First-principles data

Cr6C (Cmcm, #63) was studied in DFT-r2SCAN, where its density equals 7.35 g cm⁻³ and its cohesive energy per atom equals 3.86 eV atom⁻¹.
Zr5Al3C2 (C2/c) (no spin) was studied in DFT-r2SCAN, where its density equals 5.42 g cm⁻³, its cohesive energy per atom equals 6.12 eV atom⁻¹ and its density of states at the Fermi energy equals 0.453 per eV per atom.
YLi (Fd-3m, #227) was studied in DFT-r2SCAN, where its density equals 3.02 g cm⁻³, its energy above the convex hull of competing phases equals 339 meV per atom, its cohesive energy per atom equals 2.51 eV atom⁻¹ and its density of states at the Fermi energy equals 0.68 per eV per atom.
TaHf2C (C2, #5) was studied in DFT-r2SCAN, where its density equals 13.50 g cm⁻³, its energy above the convex hull of competing phases equals 41 meV per atom, its cohesive energy per atom equals 7.62 eV atom⁻¹ and its density of states at the Fermi energy equals 0.62 per eV per atom.
Within r²SCAN+rVV10, GaCrGeS5 (P-1) is found to have a density of 3.32 g cm⁻³, an energy above the convex hull of competing phases of 15 meV per atom and a cohesive energy per atom of 4.01 eV atom⁻¹.
RuNaO2F2 (I-42m, #121) was studied in DFT-r2SCAN, where its density equals 4.34 g cm⁻³ and its cohesive energy per atom equals 4.33 eV atom⁻¹.
Fe3VZr2 (P6_3/mmc, #194) was studied in DFT-PBEsol, where its density equals 7.89 g cm⁻³, its energy above the convex hull of competing phases equals 16 meV per atom and its density of states at the Fermi energy equals 1.00 per eV per atom.
AlTiY2 (Pmma, #51) was studied in DFT-r2SCAN, where its density equals 4.21 g cm⁻³, its energy above the convex hull of competing phases equals 176 meV per atom, its cohesive energy per atom equals 4.22 eV atom⁻¹ and its density of states at the Fermi energy equals 0.73 per eV per atom.
CaSr4O5 (I4/m, #87) was studied in DFT-r2SCAN, where its density equals 4.73 g cm⁻³, its energy above the convex hull of competing phases equals 20 meV per atom and its cohesive energy per atom equals 5.35 eV atom⁻¹.
AlNbO3 (C2/m) was studied in DFT-r2SCAN, where its density equals 5.03 g cm⁻³, its energy above the convex hull of competing phases equals 61 meV per atom and its cohesive energy per atom equals 6.60 eV atom⁻¹.
ZnGaAlO4 (Imma) was studied in DFT-r2SCAN, where its density equals 5.44 g cm⁻³, its energy above the convex hull of competing phases equals 5 meV per atom and its cohesive energy per atom equals 5.20 eV atom⁻¹.
Within r²SCAN+rVV10, BiMg3As2P (P6_3/mmc, #194) is found to have a density of 4.59 g cm⁻³, an energy above the convex hull of competing phases of 81 meV per atom and a cohesive energy per atom of 3.03 eV atom⁻¹.
Ag3ScZrTe5 (C2/m) was studied in r²SCAN+rVV10, where its density equals 6.99 g cm⁻³ and its cohesive energy per atom equals 3.88 eV atom⁻¹.
Within r²SCAN+U, V2GaO4 (I4_1/amd, #141) is found to have a density of 5.32 g cm⁻³ and an energy above the convex hull of competing phases of -44 meV per atom.
Within DFT-r2SCAN, Pt2CoFe (P4/mmm, #123) is found to have a density of 15.38 g cm⁻³, an energy above the convex hull of competing phases of 54 meV per atom, a cohesive energy per atom of 5.43 eV atom⁻¹ and a density of states at the Fermi energy of 0.65 per eV per atom.
Within r²SCAN+U, SrMnO6S (P2_1, #4) is found to have a density of 3.80 g cm⁻³ and an energy above the convex hull of competing phases of 61 meV per atom.
SrGe4 (R-3m, #166) was studied in r²SCAN+rVV10, where its density equals 5.19 g cm⁻³, its energy above the convex hull of competing phases equals 31 meV per atom and its cohesive energy per atom equals 3.96 eV atom⁻¹.
MoSnHfTe6 (P1, #1) was studied in r²SCAN+rVV10, where its density equals 7.09 g cm⁻³, its energy above the convex hull of competing phases equals 30 meV per atom, its cohesive energy per atom equals 3.93 eV atom⁻¹ and its density of states at the Fermi energy equals 0.12 per eV per atom.
Within DFT-r2SCAN, B44C3 (P1, #1) is found to have a density of 2.50 g cm⁻³, an energy above the convex hull of competing phases of 62 meV per atom and a cohesive energy per atom of 6.27 eV atom⁻¹.
RbNaCoMnSe3 (C2/m) was studied in DFT-r2SCAN, where its density equals 3.91 g cm⁻³, its energy above the convex hull of competing phases equals 62 meV per atom and its cohesive energy per atom equals 3.42 eV atom⁻¹.
Sc3Se3S (P-1, #2) was studied in r²SCAN+rVV10, where its density equals 4.40 g cm⁻³, its energy above the convex hull of competing phases equals 4 meV per atom, its cohesive energy per atom equals 5.45 eV atom⁻¹ and its density of states at the Fermi energy equals 0.31 per eV per atom.
Cr2GaC (P63/mmc) was studied in DFT-r2SCAN, where its density equals 6.49 g cm⁻³, its energy above the convex hull of competing phases equals 11 meV per atom, its cohesive energy per atom equals 4.45 eV atom⁻¹ and its density of states at the Fermi energy equals 0.38 per eV per atom.
BiSiTe3 (R-3, #148) was studied in r²SCAN+rVV10, where its density equals 6.12 g cm⁻³, its energy above the convex hull of competing phases equals -39 meV per atom and its cohesive energy per atom equals 3.20 eV atom⁻¹.
In experiments on BeO (P63mc), the cohesive energy is 1183.1 kJ/mol (298.15 K, enthalpy of atomisation at 298 K). In experiments on BeO (α, P63mc), the density is 3.008 g/cm³ (99.5% BeO ceramic). Within DFT-r2SCAN, BeO (Pa-3, #205) is found to have a density of 3.08 g cm⁻³, an energy above the convex hull of competing phases of 376 meV per atom and a cohesive energy per atom of 5.92 eV atom⁻¹.
SnIr2Ge (Pmmn, #59) was studied in DFT-r2SCAN, where its density equals 13.64 g cm⁻³, its energy above the convex hull of competing phases equals 7 meV per atom, its cohesive energy per atom equals 5.66 eV atom⁻¹ and its density of states at the Fermi energy equals 0.28 per eV per atom.
Ca3RuCu2 (Pmmm) was studied in DFT-r2SCAN, where its density equals 3.97 g cm⁻³, its energy above the convex hull of competing phases equals 80 meV per atom, its cohesive energy per atom equals 3.39 eV atom⁻¹ and its density of states at the Fermi energy equals 0.64 per eV per atom.
Within DFT-r2SCAN, InMg3N3 (P2/m, #10) is found to have a density of 4.04 g cm⁻³ and a cohesive energy per atom of 3.74 eV atom⁻¹.
Within DFT-r2SCAN, W6Ge (C2/m, #12) is found to have a density of 16.80 g cm⁻³, an energy above the convex hull of competing phases of 95 meV per atom, a cohesive energy per atom of 7.29 eV atom⁻¹ and a density of states at the Fermi energy of 0.36 per eV per atom.
NaLiMg3S4 (P3m1) was studied in r²SCAN+rVV10, where its density equals 2.06 g cm⁻³, its energy above the convex hull of competing phases equals 35 meV per atom and its cohesive energy per atom equals 3.85 eV atom⁻¹.
Within DFT-r2SCAN, VAl2Cd4Li5S12 (P2, #3) is found to have a density of 3.08 g cm⁻³, an energy above the convex hull of competing phases of 34 meV per atom and a cohesive energy per atom of 3.62 eV atom⁻¹.
Within DFT-PBEsol, CoZr3C3 (Pmmm, #47) is found to have a density of 6.84 g cm⁻³, an energy above the convex hull of competing phases of 70 meV per atom and a density of states at the Fermi energy of 0.34 per eV per atom.
Within SCAN, Al2Ti4N (P-3m1, #164) is found to have a density of 4.17 g cm⁻³ and a density of states at the Fermi energy of 0.51 per eV per atom.